DFT results

* In₂B₂P₃As [No. 160]: HISS calculated E_gap 0.36 eV
* AgHg2InTe2Se2 [Fmm2]: DFT (r2SCAN) highest Γ-point phonon frequency of the simulation cell 189.3 cm-1, mixing energy relative to AgHg₂InSe₄ and AgHg₂InTe₄ in the I4̄2m structure 11.73 meV per atom
* Pt3S2Se4 [P-3m1]: r²SCAN+D3(BJ) (remark: without LO-TO splitting) top zone-centre optical mode 328 cm-1
* CaZnAuAl [Cmc21]: DFT (PBEsol) θD from elastic constants 265.8 K
* Mg2ZrPd [P4/mmm]: DFT (r2SCAN) c-axis resistivity scaling figure of merit (ρ0λ) 15.70 10⁻¹⁶ Ω m²
* BaCuSb [P-6m2]: hybrid DFT (HSE06) calculated E_gap 0.34 eV
* CaSiN₂ (calcium silicon nitride) [No. 122]: hybrid DFT (HSE06) calculated minimum direct band gap 5.552 eV [experiment: CaSiN2 (orthorhombic, Pbca): optical gap 4.16 eV (approximate value, diffuse reflection spectrum)]
* Rb2KInIBr3 [Pm]: DFT (PBEsol) heat of formation -1.50 eV/atom
* W₃V [No. 225]: MACE-MPA-0 (machine-learned potential) atomic volume 15.5 Å3/atom
* KRb₃Ge₂As₄ [No. 8]: rSCAN (remark: doubtful: it includes the strain energy of another functional's geometry) mixing energy relative to Rb₂GeAs₂ and K₂GeAs₂ in the Ibam structure 2.357 meV per atom
* PtRuCuAl [No. 131]: optPBE-vdW D(E) averaged from about 0.2 eV below to about 0.2 eV above EF 0.949 states/eV per atom, spin polarisation of the electronic states near the Fermi level -13.35 %, largest local magnetic moment (spin contribution) 0.394 μB
* ZrAgZn₂ [No. 225]: DFT (LDA) atomic volume 15.5 Å3/atom